DFT-PBEsol run on Hg3Bi2 (space group Pn-3m, No. 224) finished: mean atomic volume = 33.4 Å^3/atom
PET-OMat-S (machine-learned potential) run on IrNi7Si8 (space group Cm, No. 8) finished: mean atomic volume = 12.5 Å^3/atom
PET-OMat-S (machine-learned potential) run on Li2Eu (space group Fd-3m) finished: longitudinal acoustic velocity (polycrystalline average) = 2.689 km/s, v_t (polycrystal) = 1.294 km/s, Debye temperature (elastic) = 142.0 K
DFT-PBEsol run on HfZr2SiO8 (space group Amm2, No. 38) finished: formation energy per atom = -3.19 eV/atom
RPBE run on LaIr3GeSi (space group P63/mmc) finished: N(E) within ~0.4 eV of E_F = 0.284 states/eV per atom
PET-OMAD-S (machine-learned potential) run on WGeSi (space group I4mm), +1.5% biaxial strain in the (001) plane finished: mean atomic volume = 14.5 Å^3/atom
DFT-r2SCAN run on stannic selenide, isolated sheet finished: lowest zone-center optical phonon frequency (negative if imaginary) = 112.1 cm-1
MACE-MPA-0+D3(BJ) (machine-learned potential) run on ordered In0.75Ga0.25As0.5Sb0.5 (space group P-4m2, No. 115) finished: elastic stiffness coefficient c44 = 30.91 GPa, Hill-averaged Poisson ratio = 0.328, empirically estimated Vickers hardness = 3.081 GPa, longitudinal acoustic velocity (polycrystalline average) = 3.788 km/s, v_t (polycrystal) = 1.917 km/s, Debye temperature (elastic) = 205.5 K
r²SCANh run on ordered Sc0.6Al0.4N (space group R-3m, No. 166), -4.5% equibiaxial strain in (0001) finished: calculated VBM–CBM gap = 1.23 eV
WC run on Ga2NP (space group P3m1) finished: calculated VBM–CBM gap = 0.00 eV
DFT (LDA) run on hexagonal diamond elemental silicon (space group P63/mmc, No. 194), +4.5% (0001) biaxial strain, out-of-plane dimension fixed (remark: doubtful: the gap is so narrow that the bands may be inverted) finished: electron effective mass = 0.14 mₑ; vs measured: unstrained Si (phase not stated): electron mass 0.19 m_e (lowest value of the anisotropic mass)
DFT-PBEsol run on ordered ZnS0.4Se0.4Te0.2 (space group I-4m2, No. 119), uniaxial strain ∥ [001]: +1% (remark: without LO-TO splitting) finished: highest phonon wavenumber at q = 0 (without LO–TO splitting) = 302 cm-1
DFT-PBE run on zinc-blende aluminum monophosphide (space group F-43m, No. 216), +1.5% equibiaxial strain in (001) (remark: without LO-TO splitting) finished: highest phonon wavenumber at q = 0 (without LO–TO splitting) = 421 cm-1; vs measured: unstrained AlP (zincblende, F-43m): zone-centre TO phonon 54.5 meV
PBEsol+U run on CdZn5S6 (space group P3m1, No. 156), at 1 GPa finished: calculated VBM–CBM gap = 1.66 eV
rVV10 run on ordered W0.5Mo0.5N (space group P3m1, No. 156) finished: N(E) within ~0.2 eV of E_F = 0.706 states/eV per atom
PBEsol0 run on CaZn2P2 (space group P-3m1), +2% biaxial strain in the (0001) plane finished: calculated VBM–CBM gap = 1.93 eV